Simulation summary

Q: What does r²SCAN+D4 give for Sb2PoSe2 (R-3m, rhombohedral)?
A: The density ρ is 6.78 g/cc and the formation energy ΔEcp relative to the most competing phases is 86 meV/atom.

Task: estimate the r²SCAN+rVV10 result for CoScO3 (R3c, rhombohedral).
Answer: density ρ 5.21 g/cc, formation energy ΔEcp relative to the most competing phases 86 meV/atom and cohesion energy 6.11 eV per atom

Task: estimate the r²SCAN result for NaLi2PdH3 (P4/mmm, tetragonal).
Answer: density ρ 3.16 g/cc, cohesion energy 2.59 eV per atom and electronic DOS g(EF) 0.05 per eV per atom

Task: estimate the r²SCAN result for Na2HgSnS4 (I-42m, tetragonal).
Answer: density ρ 3.80 g/cc, formation energy ΔEcp relative to the most competing phases 56 meV/atom and cohesion energy 2.99 eV per atom

Q: What does r²SCAN+rVV10 give for Pb3O2(CO3) (P21/m)?
A: The density ρ is 7.84 g/cc and the cohesion energy is 4.89 eV per atom.

Q: What does r²SCAN+rVV10 give for LiBaBr3 (Ama2, orthorhombic)?
A: The density ρ is 4.43 g/cc and the cohesion energy is 3.87 eV per atom.

Task: estimate the r²SCAN result for Co2FeGa (Fm-3m, cubic).
Answer: density ρ 8.86 g/cc, formation energy ΔEcp relative to the most competing phases -14 meV/atom, cohesion energy 4.49 eV per atom and electronic DOS g(EF) 0.34 per eV per atom

Task: estimate the GGA-PBEsol result for YNiSi2 (Cmcm).
Answer: density ρ 5.34 g/cc and electronic DOS g(EF) 0.38 per eV per atom